First-principles data

According to N12, a neutral Ag vacancy in SrAg2RhF8 in P2/m (36-atom cell) has a density of states N(E) averaged over approximately EF ± 0.4 eV of 0.585 states/eV per atom, a spin polarization ratio near the Fermi energy of -23.53 %, a total spin moment per cell of 2.565 μ_B and a maximum local spin moment of 0.468 μ_B.